Crystal & Space group & System & Method & Remark & A$_{iso}$(¹⁷⁷Hf) [MHz] & ¹⁷⁷Hf dipolar HFC A$_{dip}$ (A∥ = A$_{iso}$ + 2A_dip) [MHz] \\
\hline
HfO2 & Pca21 & W on Hf's site, charge -3, spin 1/2, about C1 symmetry, nucleus: Hf with 7 O at 2.06 to 2.20 Å, 3.48 Å from the atom with the most spin & PBEsol on HSE06 geometries & hardly checked against measurements for such a metal; the electron may be partly the host's own; the isotropic part lacks core polarization & 14.2 & 0.42 \\